Calculated properties

crystal; symmetry; method; theoretical density [g/cm^3]; ΔE vs. competing phases [meV/atom]; E_coh per atom [eV per atom]
GeSCl2; #52; r²SCAN; 2.36; 7; 3.19